Simulation summary

vdW-DF2 gives SiH$_{3}$(NiPr$_{2}$) adsorbed on the bare (100) facet of Cu (coverage 0.99 per nm², intact) (remark: at best metastable, as a reacted form is lower in r2SCAN+rVV10) a shortest bond from adsorbate H to surface Cu of 1.87 Å.
DFT-HSE06 predicts that the tungsten–lithium complex (W$_\text{In}$–Li$_\text{Zn}$) in ZnGaInO$_{4}$ [P2/m, monoclinic] (Ga and Zn ordered in rows, charge 0, spin 1, on the In site with 6 O at a mean 2.19 Å, about C1 symmetry, nucleus: In with 6 O at 2.14 to 2.24 Å, 3.35 Å from the atom with the most spin) (remark: sensitive to the k-mesh) has a ¹¹⁵In nuclear quadrupole coupling constant of 158 MHz, a η of 0.67, a ∫(ρ↑ − ρ↓) dV over the atom's Voronoi cell of 0.017 electrons, a PAW-sphere s spin population of the atom of 0.016 electrons, a site-projected net spin of p character (PAW sphere) of 0.004 electrons and an integrated d spin density inside the atomic PAW sphere of 0.001 electrons.
DFT-HSE06 gives the scandium–nitrogen complex (Sc$_\text{Zr}$–N$_\text{O}$) in baddeleyite (ZrO$_{2}$) (charge -1, spin 1/2, on the O site with 4 Zr at a mean 2.21 Å, about C1 symmetry, nucleus: Zr with 6 O at 2.09 to 2.25 Å and 1 N at 2.21 Å, 2.21 Å from the atom with the most spin) (remark: this charge is never the stable one; the isotropic part lacks core polarization) a ⁹¹Zr dipolar hyperfine term T (A∥ = a$_{iso}$ + 2T) of 0.70 MHz.
DFT-HSE06 predicts that cobalt substituting for aluminum (Co$_\text{Al}$) in rhombohedral perovskite AlLaO$_{3}$ (net spin 3 μB at charge -1 and 2 μB at charge -2) (remark: such barriers missed their lab check, and real ones can be far lower) has an electron capture barrier E$_{b}$ (classical, CCD, initial charge state q = -1) of 0.11 eV and a Marcus barrier for electron capture in charge state -1 of 0.11 eV.
DFT-HSE06 gives the yttrium–yttrium complex (Y$_\text{La}$–Y$_\text{La}$) in hexagonal La$_{2}$O$_{3}$ [P-3m1, trigonal] (charge +1, spin 1/2, about Cs symmetry, nucleus: O with 1 O at 2.36 Å, 2 Y at 2.56 Å and 4 La at 2.64 to 3.08 Å, with the most spin) a ¹⁷O HFC principal value A$_{ii}$ (lowest in magnitude) of 36.0 MHz, a ¹⁷O principal hyperfine coupling constant (middle by magnitude) of 37.4 MHz, an oxygen-17 hyperfine interaction tensor eigenvalue farthest from zero of -241 MHz and a core-polarization contribution to the ¹⁷O isotropic hyperfine coupling constant of 81.0 MHz.
DD-PBE0 on HSE06 geometries predicts that Si on In's site next to Zn on In's site in bixbyite In2O3 [Ia-3] (charge +1, spin 1/2, on the In site with 6 O at a mean 2.19 Å and the In site with 6 O at a mean 2.19 Å, about C1 symmetry, nucleus: In with 5 O at 2.09 to 2.19 Å, 4.31 Å from the atom with the most spin) (remark: a lower, rearranged state exists) has a ¹¹⁵In nuclear quadrupole coupling constant of 284 MHz and a ∫(ρ↑ − ρ↓) dV over the atom's Voronoi cell of -0.001 electrons.
DFT-r2SCAN gives a Zn atom (bonded to 4 O; 2.90 Å from the defect) at interstitial H (charge +1; as a hydroxyl; nearest metals Ga at 2.5 Å, In at 2.7 Å, Zn at 2.7 Å, Zn at 2.7 Å and Zn at 2.9 Å) in amorphous phase of In-Ga-Zn-O with 1:1:2 cation stoichiometry (remark: such values missed their lab check; a learned potential made the glass) a zinc-67 quadrupolar coupling C_Q of 27.9 MHz and a quadrupole asymmetry parameter η of 0.30.
r²SCAN + transition-state theory with a kT/h prefactor predicts that a Si dangling bond back-bonded to three O atoms near the interface of SiO$_{2}$ on Si$_{0.75}$Ge$_{0.25}$(110) strained to Si (4.3 Å into the amorphous SiO2 from interface 2, total charge 0, reaction: Si• + H2S → Si-SH + H) (remark: one path at one site in one model; the bonds that change differ from those named; an end point may not be fully relaxed; may include a change elsewhere in the stack; only one step of a longer route, starting from an intermediate; not checked against measurements) has a log10 k$_{r}$ (s⁻¹, ZPE-corrected, T = 125 °C) of 7.7 and a log10 k$_{r}$ (s⁻¹, ZPE-corrected, T = 400 °C) of 10.0.
r²SCAN+rVV10 gives an isolated slab with 6 metal-atom layers built from bulk P21/c HfO$_{2}$ in the (-111) orientation (with 2 H2O taken up on each face, doped with 2 Y for Hf and 1 O vacancy per 44 Å² cell, dopants in the second cation layer) (remark: not checked against measurements) an average effective coordination number of Y of 6.85, a mean yttrium bond length ⟨d⟩ of 2.301 Å, an average atoms-in-molecules (AIM) charge on yttrium of 2.24 e, a nearest-neighbor Y–Y distance of 3.65 Å, a shortest Y–V_O distance of 3.43 Å and a mean Δ(bond vector) far from dopants of 0.05 Å.
r²SCAN-D4//ωB97X-D3(BJ) predicts that the gas-phase abstraction Pt(MeCp)(CH3)3 + CF3 → Pt(MeCp)(CH2)(CH3)2 + CHF3 (remark: the same calculation in ωB97M-V missed its lab check on activation energies) has a Δ‡H at 298 K (doublet PES, referenced to separated reactants) of 2.0 kJ/mol.
rev-vdW-DF2 predicts that the reaction (EtCp)* → cyclo[C(CHCH3)CHCHCHCH]* + H* on Ni/Si-terminated NiSi(010) (axes b < a < c) (remark: this method missed its lab check) has an activation energy from the adsorbed reactant of 0.74 eV.
rev-vdW-DF2 with HSE06 band edges gives an interstitial oxygen atom (O$_\text{i}$) in BiSbTe$_{3}$ [P2/m, monoclinic] (an ordered alloy, with the pure elements as reservoirs) (remark: an unsure finite-size correction; a lower state may be missing; not checked against measurements) a formation energy for E$_{F}$ in the middle of the band gap of -0.81 eV and a favored charge state for the Fermi level at the gap center of -2 e.
RPBE//r²SCAN+rVV10 predicts that the surface formed by adsorbing HBr on bare rutile TiO$_{2}$(110) at an areal density of 7.8 nm⁻² (1.15 nm² cell) (remark: a rebuilt layer, which a real surface needn't reach; sensitive to the slab's thickness) has a vacuum level shift relative to the unmodified surface, referenced to the electrostatic potential deep in the slab of 1.38 eV.
HSE06 ΔSCF on r²SCAN+rVV10 geometries gives a C atom (in C4H12NO3Si; bonded to 3 H and N; one of 2 alike) of the adsorbed product of the step O-SiMe2(NMe2)* + O3 → O-SiMe(NMe2)(OOOMe)* (earlier: SiMe2(NMe2)2 binds at O-H and loses NMe2 as HNMe2) on α-cristobalite SiO$_{2}$(101) surface with 4.9 single silanol groups per nm² (coverage 0.61 per nm²) (remark: not checked against measurements; the product may have lower forms) a C 1s binding energy shift relative to C bonded to 3 H and one N in gas-phase SiMe2(NMe2)2 of 0.05 eV.
binary-encounter-Bethe (BEB) theory on G0W0 levels//ωB97X-D3(BJ) predicts that gaseous TiF2(NMe2) (name: (dimethylamido)difluorotitanium) (remark: not checked against measurements) has an electron-impact total ionization cross section (TICS) at 70 eV of 13.9 Å², an electron-impact total ionization cross section (TICS) at 100 eV of 14.0 Å², an electron-impact total ionization cross section (TICS) at 200 eV of 11.9 Å², an electron-impact total ionization cross section (TICS) at 500 eV of 7.35 Å² and an electron-impact total ionization cross section (TICS) at 1000 eV of 4.55 Å².
r²SCAN molecular dynamics gives the recoil ejection of Hf from the surface of reconstruction of clean monoclinic HfO$_{2}$(001) in which S was then put in place of O at 0.9 per nm² (kick along the outward normal to the Hf atom, which has 5 Hf-O and 1 Hf-S bonds to the surface and lies 0.88 Å below the highest atom, 1.06 nm² cell at 0 K) (remark: not checked against measurements; may be off, as the trajectory didn't conserve energy well; from the kinematics of one elastic head-on hit from behind, so not a sputtering threshold) a kinematic minimum of the He ion energy for producing the threshold recoil of 173 eV, a kinematic minimum of the Ne ion energy for producing the threshold recoil of 40.6 eV, a kinematic minimum of the Ar ion energy for producing the threshold recoil of 24.8 eV, a kinematic minimum of the Kr ion energy for producing the threshold recoil of 17.0 eV, a kinematic minimum of the Xe ion energy for producing the threshold recoil of 15.2 eV and an incident e⁻ energy at the onset of ejection by direct momentum transfer of 711 keV.
RPBE//rev-vdW-DF2 gives H$_{2}$* on Rh(111) bearing 2.5 pre-adsorbed N,N′-dimethylacetamidinate (Me-amd) ligands per nm² (1.57 nm² cell, Me-amd: N,N'-dimethylacetamidinate) (remark: the same calculation in rev-vdW-DF2 missed its lab check on clean surfaces; it may split as it lands) an energy of adsorption (negative = exothermic) of -0.03 eV.
DFT (LDA) predicts that perovskite-phase CaTiO$_{3}$ with Sr occupying 1 of the Ca sites and Hf occupying 1 of the Ti sites in 8 formula units (one quasi-random cell, stress-free) (remark: not checked against measurements; the perovskite cell's tilts and polarity may come from its cation order) has a relative energy ΔE referenced to 0.875 perovskite CaTiO$_{3}$ and 0.125 perovskite SrHfO$_{3}$ of 60.5 meV per formula unit.
PBE0-D3(BJ)//ωB97X-D3(BJ) predicts that the entrance-channel complex of the gas-phase Hf(NH$_{2}$)$_{3}$I + NH$_{3}$ → Hf(NH$_{2}$)$_{4}$ + HI protolysis (singlet) (remark: not checked against measurements) has an enthalpy minus the summed enthalpies of the isolated reactants, all at 298 K of -63.3 kJ/mol.
r²SCAN+rVV10 gives the reaction Fe* + 2 Cl* + en(g) → Fe vacancy + FeCl2(en)(g) (en = ethylenediamine) at a top Fe atom (originally bonded to 5 Cl) on FeCl2(10-14) (1.50 nm² cell) (remark: not checked against measurements; includes a rearrangement of the surface; the vacancy's form may be peculiar to r2SCAN+rVV10) a net reaction energy per atom removed of 0.26 eV.
RPBE//rev-vdW-DF2 predicts that the elementary step Co(CO)(NO)* → Co(NO)* + CO* on CoAl(110) (Al/Co termination) precovered with 11.0 O per nm² (0.91 nm² cell) (remark: the surface itself rearranges; the program warned about an electronic state) has an activation energy from the adsorbed reactant of 0.34 eV.
ωB97M-V/SMD//B3LYP-D4 gives wet-chemical oxidation by aqueous HO$_{2}$⁻ of the Si-H bond in SiH(OH)$_{2}$-H (3 further explicit waters, etchant at 1 mol/L, multistep oxidation) (remark: this method missed its lab check) a relative Gibbs energy of the pre-reactive complex (25 °C, separated reactants as zero) of -11.3 kJ/mol, a Gibbs free energy of the first transition state (Si-O bond formation) relative to the separated reactants at 25 °C of 21.0 kJ/mol, a relative Gibbs energy of the intermediate adduct (25 °C, separated reactants taken as zero) of -1.0 kJ/mol and a relative free energy of the product complex (PC) at 25 °C, with the sum of the isolated reactants set to zero of -452.0 kJ/mol.
rev-vdW-DF2 predicts that the band of the symmetric Si-C stretch of CH3 bonded to Ru and Si (one mode per cell) at the reacting site before the step Cl* + SiMe3* → SiMe3Cl (earlier: SiMe3Cl dissociates at its bond to Cl) on bare (0001)-oriented Ru (1.0 nm² cell) has an average length of the bonds undergoing the stretching vibration of 1.933 Å.
r²SCAN+rVV10//rev-vdW-DF2 predicts that the reaction Hf(CH3O)(MeCp)2(CH3)* + H* → Hf(CH3O)(MeCp)2* + CH4* on Hf/N-terminated HfN(100) (remark: the same calculation in rev-vdW-DF2 missed its lab check; the barrier may be far too high, as the path may not begin at the reactant's lowest pose) has an activation barrier from reactants adsorbed at infinite separation of 2.43 eV.